formula; symmetry; system; functional; remark; result
Ta2Pb; Cmcm; -; MACE-MPA-0 (machine-learned potential); -; lowest optical phonon at the zone centre (negative if imaginary) 43.23 cm⁻¹
Au2CdSiSe3Te; Cm; -; DFT (PBEsol); -; lowest optical phonon at the zone centre (negative if imaginary) -35.68 cm⁻¹
BeMg4SSe4; R3m; -; PET-OMat-S (machine-learned potential); -; lowest optical phonon at the zone centre (negative if imaginary) 33.82 cm⁻¹
Cs2Ga2As2O; C2/m; under +2.25% shear between [100] and [010]; HSE06 hybrid DFT; -; lowest optical phonon at the zone centre (negative if imaginary) 46.29 cm⁻¹
Sr2AsBr; R-3m; +3.6% biaxial strain in (0001), no Poisson relaxation; DFT (PBEsol); -; lowest optical phonon at the zone centre (negative if imaginary) 49.39 cm⁻¹
HfSnPtSe6; R3; +2.4% biaxial strain in the (0001) plane; rVV10; -; lowest optical phonon at the zone centre (negative if imaginary) 26.61 cm⁻¹
PtNiSi4; R-3m; -; HSE06 hybrid DFT; -; lowest optical phonon at the zone centre (negative if imaginary) 74.29 cm⁻¹
HfSn2S4Se2; Cm; -2.4% biaxial strain parallel to (001); rVV10; -; lowest optical phonon at the zone centre (negative if imaginary) 39.65 cm⁻¹
tantalum disulfide (TaS2); P-3m1; in the unit cell of TaSe2; r2SCAN+D3(BJ); -; lowest optical phonon at the zone centre (negative if imaginary) 179.8 cm⁻¹
InAlP2; I-42d; +3% biaxial strain parallel to (001); r2SCAN meta-GGA; -; lowest optical phonon at the zone centre (negative if imaginary) 88.51 cm⁻¹
Sn2TiS3Se3; P3m1; at 0.5 GPa; r2SCAN+rVV10; -; lowest optical phonon at the zone centre (negative if imaginary) 22.58 cm⁻¹
Ta2Se; P4/nmm; -2.4% uniaxial strain along [110], other dimensions held; rVV10; -; lowest optical phonon at the zone centre (negative if imaginary) 45.09 cm⁻¹
zinc silicate-III; -; under +3% shear between [001] and [010]; r2SCAN meta-GGA; -; lowest optical phonon at the zone centre (negative if imaginary) 67.88 cm⁻¹
RhNiZn2; P4/mmm; -; HSE03; -; lowest optical phonon at the zone centre (negative if imaginary) 93.63 cm⁻¹
ZrSn2S6; R-3; in the unit cell of ZrSn2Se6; rVV10; -; lowest optical phonon at the zone centre (negative if imaginary) -53.46 cm⁻¹
orthorhombic platinum monogermanide; -; -1.5% biaxial strain parallel to (100); SevenNet-0 (machine-learned potential); -; lowest optical phonon at the zone centre (negative if imaginary) 22.09 cm⁻¹
MnCo; Cmmm; -; PET-OMat-S (machine-learned potential); not the ground state; lowest optical phonon at the zone centre (negative if imaginary) 172.5 cm⁻¹
Ga3In2As4Sb; Imm2; -; DFT (PBEsol); -; lowest optical phonon at the zone centre (negative if imaginary) 34.83 cm⁻¹
MgZn2Sc2O6; R3m; in the unit cell of MgZn2In2O6; DFT (PBEsol); -; "lowest optical phonon at the zone centre (negative if imaginary) 70.50 cm⁻¹; mean electronic relative permittivity 4.282; long-wavelength refractive index (mean over directions) 2.069; birefringence (extraordinary less ordinary index) -0.046"
SrPbHg2O2S2; P3m1; -; rVV10; -; lowest optical phonon at the zone centre (negative if imaginary) 16.83 cm⁻¹
SnGeAs2; I-42d; -; r2SCAN meta-GGA; doubtful: it relaxed to a cell whose proportions differ from the given one's by over 8%; lowest optical phonon at the zone centre (negative if imaginary) 51.08 cm⁻¹
VMoN; P4/nmm; on the lattice of NbMoN; r2SCAN meta-GGA; -; lowest optical phonon at the zone centre (negative if imaginary) -118.3 cm⁻¹
LiIrBi2O6; R3; -3.6% biaxial strain in (11-20), no Poisson relaxation; PET-OMat-S (machine-learned potential); -; lowest optical phonon at the zone centre (negative if imaginary) 96.99 cm⁻¹
Ti2PtAl3; R-3m; -; HSE06 hybrid DFT; -; lowest optical phonon at the zone centre (negative if imaginary) 86.37 cm⁻¹